Simulation summary

* Zr6C2N in P-3m1, face: (0 1 2): r2SCAN meta-GGA surface energy γ of the (012) face with its energetically favored termination 1.78 J m-2, (012) work function for the energetically most favorable termination 3.52 eV